First-principles data

Compound & Case & Functional & Remark & Mn character of the CBM [%] & Spin splitting at the bottom of the conduction band (E$_{minority}$ − E$_{majority}$) [eV] \\
\hline
In2O3 (Ia-3) with Mn on 3.12% of the In sites (9.5×10²⁰ cm⁻³) & periodic array of neutral dopants, site beside 6 O, at the undoped r2SCAN lattice, site symmetry 2, no spin-orbit coupling & r2SCAN meta-GGA & not checked against measurements; another form is close in energy, and other methods may prefer it & 1.0 & 0.005 \\